Formula, Space group, Theory, Distance between the nearest rhodium and gallium atoms [Å], Shortest Ga–Ga distance [Å], Distance between the nearest yttrium and gallium atoms [Å]
Y2RhGa3, "Cm, monoclinic", r²SCAN, 2.52, 2.56, 3.00